Computed values

ZnPb<sub>3</sub>Se<sub>4</sub> in Pm-3m by DFT (PBEsol) (remark: doubtful) -> electronic DOS in a window of about ±0.4 eV centered on the Fermi energy 0.215 states/eV per atom
TaNiSi in P-62m by optB88-vdW -> electronic DOS in a window of about ±0.4 eV centered on the Fermi energy 0.676 states/eV per atom
A15 Ta<sub>3</sub>Sn, Al-on-Sn substitution, 1 out of 16 by DFT (r2SCAN) -> electronic DOS in a window of about ±0.4 eV centered on the Fermi energy 0.930 states/eV per atom
face-centered cubic nickel, substitutional Mg, 1 out of 27 by DFT (PBEsol) -> electronic DOS in a window of about ±0.4 eV centered on the Fermi energy 1.467 states/eV per atom, DOS spin polarization near E<sub>F</sub> -63.00 %, net μ<sub>spin</sub> per cell 15.56 μB, maximum local spin moment 0.666 μB
Sc<sub>2</sub>Rh<sub>5</sub>B<sub>2</sub>Si in P4/mbm, Ge-on-Si substitution, 1 out of 4 by AM05 -> electronic DOS in a window of about ±0.4 eV centered on the Fermi energy 0.274 states/eV per atom
palladium phosphide sulfide (PdPS) in P2<sub>1</sub>3, neutral Pd on the S site, 24-atom supercell by DFT (r2SCAN) -> electronic DOS in a window of about ±0.4 eV centered on the Fermi energy 0.431 states/eV per atom
CoNiGe in Pmc2<sub>1</sub>, neutral vacancy on the Ge sublattice (next to 3 Co and 7 Ni), 24-atom supercell by DFT (PBEsol) -> electronic DOS in a window of about ±0.4 eV centered on the Fermi energy 0.991 states/eV per atom, DOS spin polarization near E<sub>F</sub> -17.63 %, net μ<sub>spin</sub> per cell 3.494 μB, maximum local spin moment 1.118 μB
LaAg3Zn2 in P6/mmm, neutral Zn vacancy, 36-atom cell by HISS -> electronic DOS in a window of about ±0.4 eV centered on the Fermi energy 0.479 states/eV per atom
V<sub>5</sub>GaB<sub>2</sub> in I4/mcm by DFT (PBEsol) -> electronic DOS in a window of about ±0.4 eV centered on the Fermi energy 0.618 states/eV per atom
Pd<sub>14</sub>ZnAs in Amm2, neutral vacancy on the Pd sublattice (site 6 of 7), 32-atom supercell by DFT (PBEsol) -> electronic DOS in a window of about ±0.4 eV centered on the Fermi energy 1.180 states/eV per atom
Hf<sub>4</sub>AlP in P4/mcc by hybrid DFT (HSE06) -> electronic DOS in a window of about ±0.4 eV centered on the Fermi energy 0.429 states/eV per atom
Pd in Fm-3m by hybrid DFT (HSE06) -> electronic DOS in a window of about ±0.4 eV centered on the Fermi energy 1.378 states/eV per atom